Simulation summary

a (10-10)-oriented hexagonal Pt<sub>2</sub>B surface in P6<sub>3</sub>/mmc (slab thickness = 7.6 Å) was studied in GGA-PBE, where its density of states N(E) averaged over approximately E<sub>F</sub> ± 0.2 eV equals 0.436 states/eV per atom.